First-principles data

crystal & symmetry & case & theory & remark & result \\
\hline
HfK₂O₃(311) surface & Cmcm, orthorhombic & - & r²SCAN & - & γ_surf 0.62 J m-2 \\
Mg3Ga10Ge3P16 & P-43n & - & r²SCAN & - & incompressibility 81 GPa \\
As₂Ba₉Se₆ & C2/m, monoclinic & - & r²SCAN & - & heat of formation -2.06 eV per atom \\
InRbSe₄Y₂ & P2/m, monoclinic & - & r²SCAN+rVV10 & - & volume per atom 29.1 Å^3/atom \\
Dy₅In₂Ir₂Tm₃ & F4̄3m, cubic & - & r²SCAN & - & mass per unit volume 10.37 g cm⁻³; electronic DOS g(E_F) 0.52 per eV per atom \\
Ir2B & P63/mmc & (20-21) surface & r²SCAN & - & γ_surf 2.13 J m-2 \\
Ag₆Sb₃Sn₆Te₁₆W & R3̄m, rhombohedral & - & r²SCAN & the magnetic order is undecided & largest site-resolved magnetic moment 1.63 μB; saturation magnetization 0.03 T; magnitude of the spin polarization at the Fermi level 8 %; energy advantage of parallel spin alignment over the best alternative arrangement -14 meV per magnetic atom \\
AgAl₈O₄₈Y₂₃ & P1, triclinic & - & HSE & - & calculated fundamental gap including spin–orbit effects 2.15 eV \\